1. o-ZrO₂ (Pca2₁, polar) with 1.56% of O sites vacant and uncompensated, constrained to polar-phase (001) (ε_biaxial = +2%), own most stable orientation, Zr₃₂O₆₃ per cell: r²SCAN+rVV10 (remark: not checked against measurements) shortest pseudocubic lattice parameter 4.997 Å, length of the middle pseudocubic axis 5.163 Å, long-axis lattice parameter of the pseudocubic cell 5.375 Å